Computed values

GeSi5 (space group Imm2, #44), +3% uniaxial strain parallel to [001]
functional: MACE-MPA-0 (machine-learned potential)
V/N: 21.1 Å³ per atom